crystal, symmetry, method, modulus of rigidity [GPa], tensile modulus [GPa]
Ti2InB2, P-6m2, r2SCAN meta-GGA, 128, 301